Computed values

| compound | symmetry | system | functional | remark | result |
|---|---|---|---|---|---|
| monoclinic HfO2 | P21/c | Mg-for-Hf substitution adjacent to a C-for-O substitution (Mg_Hf–C_O), ground-state structure at each charge state q | HSE06 | the supercell may bias an open shell's anisotropy; its two charges lie on unlike sites or axes; a charge isn't stable at this strain; not checked against measurements | thermodynamic transition level ε(+1/0) relative to the valence band maximum at a hydrostatic volumetric strain of +1.5% 3.503 eV; CTL (+1/0) referenced to the valence band edge, +2% in-plane biaxial strain on (001) 3.496 eV |
| diamond cubic Si | - | interstitial O adjacent to Zn at a substitutional site (O_i–Zn_Si), ground-state structure at each charge state q | HSE06 | the pair may not be bound | thermodynamic transition level ε(-1/-2) relative to the valence band maximum at a hydrostatic volumetric strain of +1.5% 0.975 eV; Fermi level above E_V at which the stable charge state changes between -1 and -2, for the lowest-energy defect orientation at +1% strain under uniaxial stress along [110] 0.952 eV |